Task: estimate the GGA-PBEsol result for silver replacing iridium in cubic AlIrV₆ (space group Pm3̄, no. 200) (1-in-4 replacement).
Answer: substitution energy E_sub 3.11 eV

Q: What does SOGGA11 give for silicon replacing vanadium in D022 Al₃V (1-in-9 replacement)?
A: The substitution energy E_sub is 3.05 eV.

Q: What does vdW-DF3-opt1 give for I substituting for Se in Hg4SSe2Te (space group Pmm2) (1 in 8) (remark: doubtful: it includes the strain energy of another functional's geometry)?
A: The substitution energy E_sub is -0.28 eV.

Q: What does r²SCAN give for yttrium replacing calcium in monoclinic CrCaF₅ (space group C2/c, no. 15) (1-in-4 replacement) (remark: doubtful)?
A: The substitution energy E_sub is -0.60 eV.

Task: estimate the r2SCAN+D3(BJ) result for Sc substituting for Zr (site 1 of 2) in HfZrSe2Te2 (space group P3m1) (1 in 6).
Answer: substitution energy E_sub -0.25 eV

Task: estimate the LDA result for tin replacing tantalum in tetragonal Mo₃W₂Ta (space group P4/mmm, no. 123) (1-in-4 replacement) (remark: doubtful: it includes the strain energy of another functional's geometry).
Answer: substitution energy E_sub 1.24 eV

Q: What does PBEsol+D3(BJ) give for B substituting for Sn in 1T-SnSe2 (space group P-3m1) (1 in 9) (remark: doubtful: it includes the strain energy of another functional's geometry)?
A: The substitution energy E_sub is 2.49 eV.

Task: estimate the LDA result for lanthanum replacing scandium in B1 ScN (1-in-16 replacement).
Answer: substitution energy E_sub 3.88 eV

Task: estimate the GGA-PBEsol result for iron replacing bismuth in tetragonal Bi₂La₇SbN₂ (space group I4/mmm, no. 139) (1-in-4 replacement).
Answer: substitution energy E_sub 4.10 eV

Task: estimate the HSE result for silver replacing zinc in cubic ZnO (space group F4̄3m, no. 216) (1-in-16 replacement) (remark: doubtful: it includes the strain energy of another functional's geometry).
Answer: substitution energy E_sub 4.88 eV

Task: estimate the HSE result for S substituting for O (next to 1 Nb and 2 Sc) in wolframite-type ScNbO4 (space group P2/c) (1 in 16).
Answer: substitution energy E_sub 4.42 eV

Task: estimate the GGA-PBEsol result for antimony replacing silicon (next to 4 Mo, 3 Si and 3 Ti) in monoclinic Mo₂Ti₄Si₅ (space group C2/c, no. 15) (1-in-20 replacement).
Answer: substitution energy E_sub 1.84 eV

Task: estimate the GGA-PBEsol result for Li substituting for Cu in Rh3Cu (space group I4/mmm) (1 in 8).
Answer: substitution energy E_sub -0.36 eV

Task: estimate the r2SCAN+D3(BJ) result for phosphorus replacing sulfur (next to 3 Sn) in monoclinic Mo₂Sn₂S₅Se₃ (space group Cm, no. 8) (1-in-15 replacement).
Answer: substitution energy E_sub 1.56 eV

Q: What does MACE-MPA-0 (machine-learned potential) give for zirconium replacing lanthanum in tetragonal PtLaBN (space group P4/nmm, no. 129) (1-in-8 replacement)?
A: The substitution energy E_sub is 1.77 eV.

Q: What does r2SCAN+rVV10 give for bromine replacing oxygen (site 3 of 4) in monoclinic Ta₂Zn₃O₈ (space group C2/c, no. 15) (1-in-16 replacement)?
A: The substitution energy E_sub is 5.21 eV.

Task: estimate the GGA-PBEsol result for germanium replacing titanium (site 2 of 2) in D024 Pt₃Ti (space group P6₃/mmc, no. 194) (1-in-12 replacement).
Answer: substitution energy E_sub 2.43 eV

Q: What does MS-PBEl give for copper replacing cobalt in cubic CoRuV₆ (space group Pm3̄, no. 200) (1-in-4 replacement) (remark: doubtful: it includes the strain energy of another functional's geometry)?
A: The substitution energy E_sub is 0.79 eV.

Q: What does SevenNet-l3i5 (machine-learned potential) give for gallium replacing silicon in tetragonal FeRuY₂Si₂ (space group P4̄m2, no. 115) (1-in-8 replacement)?
A: The substitution energy E_sub is 0.91 eV.

Q: What does rVV10 give for O substituting for N in W2NCl8 (space group P-1) (1 in 4)?
A: The substitution energy E_sub is -2.05 eV.

Q: What does WC give for silver replacing zinc (next to 2 Pd and 10 Zn) in tetragonal Zn₈Pd (space group I4/mmm, no. 139) (1-in-24 replacement) (remark: doubtful: it includes the strain energy of another functional's geometry)?
A: The substitution energy E_sub is -0.14 eV.

Task: estimate the r²SCAN result for Pt substituting for Co (site 1 of 2) in Fe5Co3B8 (space group Cm) (1 in 6) (remark: doubtful).
Answer: substitution energy E_sub 1.03 eV

Q: What does GGA-PBEsol give for In substituting for Zn in Zr2CoZn (space group P4/mmm) (1 in 8)?
A: The substitution energy E_sub is 0.21 eV.

Task: estimate the r2SCAN+rVV10 result for Pd substituting for Ni in NiSi (space group Pmmn) (1 in 16) (remark: doubtful: it includes the strain energy of another functional's geometry).
Answer: substitution energy E_sub 0.28 eV